Computed values

With OFR2, we obtain for the point defect $\mathrm{Ta_{Zr}}$ (site 3 of 3) in tetragonal Ru4 Sc1 Zr5 (P4/mmm) (1/20 substitution) an electronic density of states near the Fermi level (within about 0.4 eV) of 0.788 states/eV per atom.
With DFT-HSE06, we obtain for rhombohedral Tl1 Y3 (R$\bar{3}$m) ((111) biaxial strain, ε$_{∥}$ = +0.75%) an electronic density of states near the Fermi level (within about 0.4 eV) of 1.170 states/eV per atom.